Q: What does rev-vdW-DF2 give for SiC/t-MoSi$_{2}$(112) (Si-terminated) (remark: the surface itself rearranges)?
A: The shortest C-Si distance (adsorbate C, surface Si) is 1.83 Å, the shortest C-Mo distance (adsorbate C, surface Mo) is 2.30 Å, the shortest adsorbate-surface Si-Si bond length is 2.45 Å, the shortest Si-Mo distance (adsorbate Si, surface Mo) is 2.71 Å and the C–Si bond distance in the adsorbate is 1.90 Å.

Q: What does rev-vdW-DF2 give for HCHO on the Si-terminated PtSi(011) surface (axes b < a < c)?
A: The shortest C-Si distance (adsorbate C, surface Si) is 1.98 Å, the shortest O-Si distance (adsorbate O, surface Si) is 1.68 Å, the C–H bond distance in the adsorbate is 1.10 Å and the C–O bond distance in the adsorbate is 1.45 Å.

Q: What does rev-vdW-DF2 give for cyclic CCCHCHCH adsorbed on Si-terminated CoSi$_{2}$(111)?
A: The shortest C-Si distance (adsorbate C, surface Si) is 1.87 Å, the shortest C-Co distance (adsorbate C, surface Co) is 2.05 Å, the longest C–C bond in the adsorbed species is 1.50 Å and the C–H bond distance in the adsorbate is 1.09 Å.

Q: What does rev-vdW-DF2 give for cyclo[CH$_{2}$CH$_{2}$CH$_{2}$CHCH] adsorbed on Si-terminated C54-TiSi$_{2}$(111)?
A: The shortest C-Si distance (adsorbate C, surface Si) is 1.98 Å, the shortest C-Ti distance (adsorbate C, surface Ti) is 2.54 Å and the longest C–C bond in the adsorbed species is 1.56 Å.

Task: estimate the rev-vdW-DF2 result for CH$_{2}$C(CH$_{2}$)N on the Ni/Si-terminated NiSi(111) surface at an initial Si adatom coverage of 13.0 nm⁻² (1.16 nm² cell).
Answer: shortest C-Si distance (adsorbate C, surface Si) 1.93 Å, shortest N-Si distance (adsorbate N, surface Si) 1.75 Å, longest C-H bond length in the adsorbate 1.11 Å, longest C–C bond in the adsorbed species 1.50 Å and C–N bond distance in the adsorbate 1.42 Å

Task: estimate the rev-vdW-DF2 result for cyclo[CH(SiI3)CHCHCHCH] adsorbed on Si-terminated NiSi2(111).
Answer: shortest C-Si distance (adsorbate C, surface Si) 2.02 Å, longest I-Si bond length in the adsorbate 2.48 Å, Si–C bond distance in the adsorbate 1.90 Å and longest C–C bond in the adsorbed species 1.54 Å

Task: estimate the rev-vdW-DF2 result for CNH* on Si-terminated TaSi$_{2}$(10$\bar{1}$2).
Answer: shortest C-Si distance (adsorbate C, surface Si) 1.85 Å, shortest C-Ta distance (adsorbate C, surface Ta) 2.29 Å, shortest N-Si distance (adsorbate N, surface Si) 1.87 Å, shortest N-Ta distance (adsorbate N, surface Ta) 2.33 Å, C–N bond distance in the adsorbate 1.41 Å and N–H bond distance in the adsorbate 1.03 Å